Calculated properties

Formula	Space group	Case	Method	Result
InGaAlP3	P3m1	(11-20) surface, 7.9 Å film	DFT-LDA	ionization potential (IP) 5.65 eV
tetragonal ordered Sc<sub>0.75</sub>Ga<sub>0.25</sub>N	P4/mmm	neutral point defect Va<sub>N</sub> (next to 4 Ga and 2 Sc), 32-atom cell, μ<sub>i</sub> = μ<sub>i</sub>(pure element)	PET-MAD-S 1.6 (machine-learned potential)	formation enthalpy 2.22 eV